First-principles data

* Cr1 Cs2 H6 Mg1 [P-3m1, trigonal], neutral Cs vacancy defect, 30-atom cell, from the pure elements: DFT (PBEsol) formation enthalpy 1.10 eV
* As1 Ga7 P6 [Cm, monoclinic], neutral P vacancy defect (site 6 of 6), 28-atom cell, from the pure elements: PET-OMat-S+D3(BJ) (machine-learned potential) formation enthalpy 3.11 eV